Within HSE06, a near-interfacial (V_O + H) defect in the a-Al$_2$O$_3$/bixbyite In$_2$O$_3$(001) heterostructure (within non-crystalline Al$_2$O$_3$, 5.2 Å from interface no. 1) (remark: one site in one model; a metastable level; the passivant doesn't stay bonded at the defect; includes a wider rearrangement of the stack; this method missed its lab check) is found to have an ε(+2/+1) − E$_{VBM}$ of bixbyite In$_2$O$_3$ of 1.22 eV.
the aqueous cleavage of the Ge-Ge bond of GeH(GeH3)(SiH3)-GeH3 (a cluster model of SiGe) by water (3 further explicit waters, in pure water, direct path with no adduct) was studied in r2SCAN-D4/SMD//B3LYP-D4 (remark: this method missed its lab check; in ωB97M-V/SMD it lies below a neighboring minimum, so is no barrier from that side), where its G$_{rel}$ of transition state 2 (H transfer and Ge–O bond rupture, 25 °C, zero at the isolated reactants) equals 154.0 kJ/mol.
Within r²SCAN, an O atom (bonded to 4 In at 2.07 to 2.46 Å) in amorphous indium-gallium oxide (2:1 In:Ga) (pristine structure from quench run 1) (remark: such values missed their lab check; a learned potential made the glass; the sign means little, as η is near 1) is found to have a ¹⁷O quadrupolar coupling constant C_Q of -2.74 MHz and an EFG tensor asymmetry of 0.90.
A missing aluminum atom in Al$_3$Y (space group No. 194) was studied in r2SCAN + transition-state theory with r2SCAN vibrations (remark: this method missed its lab check on diffusion in compounds), where its base-10 logarithm of the point-defect diffusivity (cm²/s) at 300 °C for migration within the basal plane equals -19.1.